First-principles data

We ran r2SCAN on tantalum-doped cubic SrTiO₃ (space group Pm-3m), 6.25% Ti-site substitution, 1.0×10²¹ cm⁻³ (periodic array of neutral dopants, at the undoped r2SCAN lattice) (remark: not checked against measurements; forms that distort the whole host were lower) and found that its SOC-induced change in EF − E_CBM (undoped host, rigid-band approximation, same electron concentration) is 0.010 eV. We ran r2SCAN on Hf-substituted α-Ga₂O₃ (R-3c) ([Hf] = 2.6×10²¹ cm⁻³, 6.25% of Ga sites) (periodic array of neutral dopants, at the undoped r2SCAN lattice) (remark: not checked against measurements) and found that its SOC-induced change in EF − E_CBM (undoped host, rigid-band approximation, same electron concentration) is 0.000 eV. We ran r2SCAN on InP (F-43m) with 6.25% of the In atoms replaced by Ca (1.2×10²¹ cm⁻³) (periodic array of neutral dopants, at the undoped r2SCAN+rVV10 lattice) (remark: not checked against measurements) and found that its spin–orbit coupling (SOC) contribution to the depth of EF below the valence band top for the pure host with rigid bands at the same hole density is 0.029 eV. When ZnTe (F-43m) at a substitutional Br doping level of 2.8×10²⁰ cm⁻³ (Te-site dopant fraction x = 1.56%) (periodic array of neutral dopants, at the undoped r2SCAN+rVV10 lattice) is calculated with r2SCAN (remark: not checked against measurements), the SOC-induced change in EF − E_CBM (undoped host, rigid-band approximation, same electron concentration) is -0.003 eV. We ran r2SCAN on H-substituted rutile GeO₂ (P42/mnm) ([H] = 1.5×10²¹ cm⁻³, 2.08% of O sites) (periodic array of neutral dopants, at the undoped r2SCAN lattice) (remark: not checked against measurements) and found that its SOC-induced change in EF − E_CBM (undoped host, rigid-band approximation, same electron concentration) is 0.000 eV. When Si-doped InAlP₂ (P-4m2, 6.25% of Al sites substituted, 6.8×10²⁰ cm⁻³) (ordered alloy, periodic array of neutral dopants, at the undoped r2SCAN lattice) is calculated with r2SCAN (remark: not checked against measurements), the SOC-induced change in EF − E_CBM (undoped host, rigid-band approximation, same electron concentration) is 0.024 eV. When hexagonal ZnO (P63mc) in which Ta substitutes for 1.39% of the Zn (dopant concentration 5.9×10²⁰ cm⁻³) (periodic array of neutral dopants, at the undoped r2SCAN lattice, site symmetry 3m) is calculated with r2SCAN (remark: not checked against measurements; another form is close in energy, and other methods may prefer it), the SOC-induced change in EF − E_CBM (undoped host, rigid-band approximation, same electron concentration) is 0.000 eV. We ran r2SCAN on AlSb (F-43m) with Si on 6.25% of the Sb sites (1.1×10²¹ cm⁻³) (periodic array of neutral dopants, at the undoped r2SCAN+rVV10 lattice) (remark: not checked against measurements) and found that its spin–orbit coupling (SOC) contribution to the depth of EF below the valence band top for the pure host with rigid bands at the same hole density is 0.159 eV. When chlorine-doped rutile GeO₂ (P42/mnm), 1.04% O-site substitution, 7.5×10²⁰ cm⁻³ (periodic array of neutral dopants, at the undoped r2SCAN lattice) is calculated with r2SCAN (remark: not checked against measurements), the SOC-induced change in EF − E_CBM (undoped host, rigid-band approximation, same electron concentration) is 0.000 eV. We ran r2SCAN on InSb (F-43m) at a substitutional Ge doping level of 9.0×10²⁰ cm⁻³ (Sb-site dopant fraction x = 6.25%) (periodic array of neutral dopants, at the undoped r2SCAN+rVV10 lattice) (remark: not checked against measurements) and found that its spin–orbit coupling (SOC) contribution to the depth of EF below the valence band top for the pure host with rigid bands at the same hole density is 0.196 eV. When Ge-substituted α-Ga₂O₃ (R-3c) ([Ge] = 2.6×10²¹ cm⁻³, 6.25% of Ga sites) (periodic array of neutral dopants, at the undoped r2SCAN lattice) is calculated with r2SCAN (remark: not checked against measurements), the SOC-induced change in EF − E_CBM (undoped host, rigid-band approximation, same electron concentration) is 0.000 eV. When Ga-doped wurtzite CdS (P6₃mc) with Ga on 2.78% of the Cd sites (5.5×10²⁰ cm⁻³) (periodic array of neutral dopants, at the undoped r2SCAN+rVV10 lattice) is calculated with r2SCAN (remark: not checked against measurements), the SOC-induced change in EF − E_CBM (undoped host, rigid-band approximation, same electron concentration) is 0.000 eV. We ran r2SCAN on C-doped GaAlAs₂ (P-4m2, 3.12% of As sites substituted, 6.8×10²⁰ cm⁻³) (ordered alloy, periodic array of neutral dopants, at the undoped r2SCAN lattice) (remark: not checked against measurements) and found that its spin–orbit coupling (SOC) contribution to the depth of EF below the valence band top for the pure host with rigid bands at the same hole density is 0.087 eV. We ran r2SCAN on AlSb (F-43m) with 6.25% of the Sb atoms replaced by Se (1.1×10²¹ cm⁻³) (periodic array of neutral dopants, at the undoped r2SCAN+rVV10 lattice) (remark: not checked against measurements) and found that its SOC-induced change in EF − E_CBM (undoped host, rigid-band approximation, same electron concentration) is -0.001 eV.